Computed values

Formula  System  Method  Remark  Core-level Ti 2p3/2 binding-energy shift (relative to the substrate's own line) [eV]
TiO$_2$(001) (anatase, hydroxylated, terminal OH at 4.7 nm⁻²)  surface Ti atom (bonded to 5 O, and to N of the adsorbate; 1.6 Å below the adsorbate-free surface's top heavy atom) beside intact adsorbed NH3, at a coverage of 0.78/nm²  HSE06 ΔSCF on r2SCAN+rVV10 geometries  the real surface's full reconstruction is left out; at best metastable, as a reacted form is lower; less sure for a transition metal in a compound  -0.13